First-principles data

Crystal & Symmetry & System & Theory & Remark & Result \\
\hline
NbRh$_{3}$Al$_{2}$ & #123 & (1 0 3) slab & the study of adsorption in HSE06 (starting from r²SCAN's structures) & - & adsorption energy of H by HSE06 -1.13 eV; adsorption energy of S by HSE06 -3.088 eV; adsorption energy of H less that of S by HSE06 1.96 eV \\
Nb$_{2}$Te & #129 & (0 0 1) slab & the study of adsorption in HSE06 (starting from r²SCAN's structures) & - & adsorption energy of H by HSE06 0.17 eV; adsorption energy of N by HSE06 1.20 eV; adsorption energy of H less that of N by HSE06 -1.03 eV \\
TaGe2 & P6222 & (11-21) surface & the study of adsorption in HSE06 (starting from r²SCAN's structures) & - & adsorption energy of H by HSE06 -0.358 eV \\
CdInBr$_{3}$ & #62 & (0 1 0) slab, slab: large & the study of adsorption in HSE06 (starting from r²SCAN+rVV10's structures) & - & adsorption energy of H by HSE06 1.61 eV \\
LaSnO & #129 & (0 0 1) slab, slab: large & the study of adsorption in HSE06 (starting from r²SCAN+rVV10's structures) & - & adsorption energy of H by HSE06 -0.81 eV \\
CuIn$_{2}$PSe$_{2}$ & #119 & (0 0 1) slab & the study of adsorption in HSE06 (starting from r²SCAN's structures) & - & adsorption energy of H by HSE06 1.47 eV \\
ThMgAu2 & Fm-3m & (110) surface & the study of adsorption in HSE06 (starting from r²SCAN's structures) & - & adsorption energy of H by HSE06 -0.345 eV; adsorption energy of CO by HSE06 -1.46 eV; adsorption energy of H less that of CO by HSE06 1.11 eV \\
TiTa3Nb6 & P21/m & (31-1) surface & the study of adsorption in HSE06 (starting from r²SCAN's structures) & - & adsorption energy of H by HSE06 -1.18 eV; adsorption energy of CH3 by HSE06 -0.32 eV; adsorption energy of H less that of CH3 by HSE06 -0.87 eV \\
Nb$_{4}$MoC$_{4}$ & #87 & (0 0 1) slab & the study of adsorption in HSE06 (starting from r²SCAN's structures) & - & adsorption energy of H by HSE06 -0.70 eV; adsorption energy of N by HSE06 -1.65 eV; adsorption energy of H less that of N by HSE06 0.947 eV \\
HgZn$_{2}$S$_{3}$ & #43 & (0 1 0) slab & the study of adsorption in HSE06 (starting from r²SCAN's structures) & - & adsorption energy of H by HSE06 0.89 eV \\
TlMo$_{3}$Se$_{3}$ & #176 & (10$\bar{1}$0) slab & the study of adsorption in HSE06 (starting from r²SCAN's structures) & at this coverage & adsorption energy of H by HSE06 0.92 eV; adsorption energy of OH by HSE06 0.36 eV; adsorption energy of H less that of OH by HSE06 0.56 eV \\
V$_{3}$GaC & #63 & (1 3 0) slab & the study of adsorption in HSE06 (starting from r²SCAN's structures) & - & adsorption energy of H by HSE06 -1.18 eV; adsorption energy of Cl by HSE06 -2.11 eV; adsorption energy of H less that of Cl by HSE06 0.93 eV \\
HfZrSb & #139 & (0 0 1) slab & the study of adsorption in HSE06 (starting from r²SCAN's structures) & - & adsorption energy of H by HSE06 -0.187 eV \\
HfTi4N4 & I4/m & (001) surface & the study of adsorption in HSE06 (starting from r²SCAN's structures) & - & adsorption energy of H by HSE06 -0.485 eV \\
Zr$_{3}$Te & #82 & (0 0 1) slab & the study of adsorption in HSE06 (starting from r²SCAN's structures) & - & adsorption energy of H by HSE06 -1.05 eV \\
CaLa2Te4 & I-42d & (100) surface & the study of adsorption in HSE06 (starting from r²SCAN+rVV10's structures) & at this coverage & adsorption energy of H by HSE06 1.06 eV \\